DFT results

otherwise Cl-terminated Si(001)-(2×1), reaction Br* + H* → HBr(g) (recombinative desorption) at the two atoms of one dimer (Ge-Br and Ge-H), simulation cell of area 2.36 nm² | RPBE//r²SCAN+rVV10 (remark: r2SCAN+rVV10 missed its lab check on barriers) | activation energy: 1.47 eV | activation barrier for the reverse reaction, starting from the adsorbed products: 0.12 eV | overall barrier for reaction and desorption, taken as the largest uphill energy difference from any earlier to any later state: 1.48 eV